LDA against the same mixture gives hexagonal intermetallic Dy₃TiBi₅ (space group P6₃/mcm, hexagonal) (compare: mixture) a ΔE_LDA vs. competing-phase mixture of 17 meV/atom.
LDA against the same mixture predicts that orthorhombic Ca(ClO₄)₂ (calcium perchlorate) (space group Fddd, orthorhombic) (compare: mixture) has a ΔE_LDA vs. competing-phase mixture of -26 meV/atom.
LDA against the same mixture gives rhombohedral NaLuS₂ (sodium lutetium sulfide) (space group R3̄m, rhombohedral) (compare: mixture) a ΔE_LDA vs. competing-phase mixture of -166 meV/atom.
LDA against the same mixture gives cubic intermetallic WFe₄Al₃ (space group Im3̄m, cubic) (compare: mixture) a ΔE_LDA vs. competing-phase mixture of -174 meV/atom.
LDA against the same mixture gives rhombohedral MgNiF₆ (magnesium nickel fluoride) (space group R3̄, rhombohedral) (compare: mixture) a ΔE_LDA vs. competing-phase mixture of -106 meV/atom.
LDA against the same mixture predicts that hexagonal Hf₃Os₃BeSi₂ (hafnium osmium beryllium silicide) (space group P6̄2m, hexagonal) (compare: mixture) has a ΔE_LDA vs. competing-phase mixture of -50 meV/atom.
LDA against the same mixture gives Heusler YPd₂Bi (compare: mixture) a ΔE_LDA vs. competing-phase mixture of 96 meV/atom.
LDA against the same mixture predicts that Mg3BeSe4 (space group I-42m) (compare: mixture) has a ΔE_LDA vs. competing-phase mixture of 34 meV/atom.
LDA against the same mixture gives orthorhombic SrAlO(BO₃) (space group P2₁2₁2₁, orthorhombic) (compare: mixture) a ΔE_LDA vs. competing-phase mixture of 42 meV/atom.
LDA against the same mixture gives monoclinic CsAs₃F₁₀ (space group Cm, monoclinic) (compare: mixture) a ΔE_LDA vs. competing-phase mixture of 48 meV/atom.
LDA against the same mixture gives tetragonal La₂O₂I (space group P4/nmm, tetragonal) (compare: mixture) a ΔE_LDA vs. competing-phase mixture of 69 meV/atom.
LDA against the same mixture predicts that GeB4O8 (space group C2/c) (compare: mixture) has a ΔE_LDA vs. competing-phase mixture of 113 meV/atom.
LDA against the same mixture gives orthorhombic Si₇B₆O₂₃ (space group Ima2, orthorhombic) (compare: mixture) a ΔE_LDA vs. competing-phase mixture of 53 meV/atom.
LDA against the same mixture predicts that tetragonal Co₂O₂(SO₄)·2H₂O (space group I4̄, tetragonal) (compare: mixture) has a ΔE_LDA vs. competing-phase mixture of 9 meV/atom.
LDA against the same mixture predicts that tetragonal Cs₃MnF₅ (cesium manganese fluoride) (space group P4/mmm, tetragonal) (compare: mixture) has a ΔE_LDA vs. competing-phase mixture of 3 meV/atom.
LDA against the same mixture gives rhombohedral V₂Ni₃Si (vanadium nickel silicide) (space group R3̄m, rhombohedral) (compare: mixture) a ΔE_LDA vs. competing-phase mixture of 59 meV/atom.
LDA against the same mixture predicts that triclinic ordered Ta₀.₅Nb₀.₅SCl₃ (space group P1̄, triclinic) (compare: mixture) has a ΔE_LDA vs. competing-phase mixture of 74 meV/atom.
LDA against the same mixture gives trigonal Na₅ScO₂F₄ (space group P3̄m1, trigonal) (compare: mixture) a ΔE_LDA vs. competing-phase mixture of 2 meV/atom.
LDA against the same mixture predicts that tetragonal Zr₂CuSb₃ (zirconium copper antimonide) (space group P4̄m2, tetragonal) (compare: mixture) has a ΔE_LDA vs. competing-phase mixture of 68 meV/atom.
LDA against the same mixture gives KAu3Se2 (space group P-3m1) (compare: mixture) a ΔE_LDA vs. competing-phase mixture of 64 meV/atom.
LDA against the same mixture predicts that orthorhombic Ti₂MoSi₆ (titanium molybdenum silicide) (space group C222, orthorhombic) (compare: mixture) has a ΔE_LDA vs. competing-phase mixture of 0.0 meV/atom.
LDA against the same mixture gives LuCuTe2 (space group P3m1) (compare: mixture) a ΔE_LDA vs. competing-phase mixture of 32 meV/atom.
LDA against the same mixture predicts that triclinic Y₂Pt₃Si (yttrium platinum silicide) (space group P1̄, triclinic) (compare: mixture) has a ΔE_LDA vs. competing-phase mixture of 45 meV/atom.
LDA against the same mixture gives hexagonal ZrOsP (zirconium osmium phosphide) (space group P6̄2m, hexagonal) (compare: mixture) a ΔE_LDA vs. competing-phase mixture of -22 meV/atom.
LDA against the same mixture gives tetragonal NaBa₂CuO₄ (sodium barium copper oxide) (space group I4/mmm, tetragonal) (compare: mixture) a ΔE_LDA vs. competing-phase mixture of -33 meV/atom.
LDA against the same mixture predicts that SrNi5Sb3 (space group Cmcm) (compare: mixture) has a ΔE_LDA vs. competing-phase mixture of -20 meV/atom.
LDA against the same mixture predicts that triclinic Li₂Mg₅Ni₃O₁₀ (lithium magnesium nickel oxide) (space group P1̄, triclinic) (compare: mixture) has a ΔE_LDA vs. competing-phase mixture of 27 meV/atom.
LDA against the same mixture predicts that trigonal NaCaC₉ (sodium calcium carbide) (space group P3̄m1, trigonal) (compare: mixture) has a ΔE_LDA vs. competing-phase mixture of -33 meV/atom.
LDA against the same mixture predicts that triclinic intermetallic PmMg₁₄SnBi₉ (space group P1̄, triclinic) (compare: mixture) has a ΔE_LDA vs. competing-phase mixture of 45 meV/atom.
LDA against the same mixture predicts that NiScAsO6 (space group P312) (compare: mixture) has a ΔE_LDA vs. competing-phase mixture of -166 meV/atom.
LDA against the same mixture gives kotulskite (palladium monotelluride) (compare: mixture) a ΔE_LDA vs. competing-phase mixture of 4 meV/atom.
LDA against the same mixture predicts that tetragonal Na₂In₂GeS₆ (space group I4̄2d, tetragonal) (compare: mixture) has a ΔE_LDA vs. competing-phase mixture of 50 meV/atom.